the reaction C2H4* + O* → CH2CH* + OH* on Ir(100) by harmonic transition-state theory on optB88-vdW//rev-vdW-DF2 (remark: the same calculation in rev-vdW-DF2 missed its lab check on barriers) => common logarithm of the rate constant of the forward reaction in s⁻¹ per site, at 200 °C and unit coverages 2.7, common logarithm of the rate constant of the forward reaction in s⁻¹ per site, at 300 °C and unit coverages 4.4, common logarithm of the rate constant of the forward reaction in s⁻¹ per site, at 400 °C and unit coverages 5.6, log10 of the reverse rate coefficient in s⁻¹ per surface site at 300 °C, for unit coverages of the reacting species 1.7